| Formula | System | Functional | dNN(As–N) at q = +2 [Å] | As off-site displacement, q = +2 [Å] | dNN(As–N) at q = +1 [Å] | As off-site displacement, q = +1 [Å] | dNN(As–N) at q = 0 [Å] | As off-site displacement, q = 0 [Å] |
|---|---|---|---|---|---|---|---|---|
| cubic BN | As incorporated on the B sublattice (AsB) | HSE06 hybrid DFT | 1.73 | 0.00 | 1.77 | 0.21 | 1.80 | 0.36 |